At the r²SCAN level, LaRuAl in Pnma shows an average La Bader charge of 1.22 e, an average Ru Bader charge of -2.30 e and an average Al Bader charge of 1.07 e.

At the r2SCAN+rVV10 level, RbMg2Cl5 in Cmcm shows an average Rb Bader charge of 0.86 e, an average Mg Bader charge of 1.74 e and an average Cl Bader charge of -0.87 e.

At the r²SCAN level, Ca2Ni5Cu5 in Pmmm shows an average Ca Bader charge of 1.38 e, an average Ni Bader charge of -0.32 e and an average Cu Bader charge of -0.23 e.

According to r2SCAN+rVV10, C26H36N4O8Zn in P-1 has an average N Bader charge of -1.21 e, an average H Bader charge of 0.19 e, an average Zn Bader charge of 1.39 e, an average C Bader charge of 0.26 e and an average O Bader charge of -1.27 e.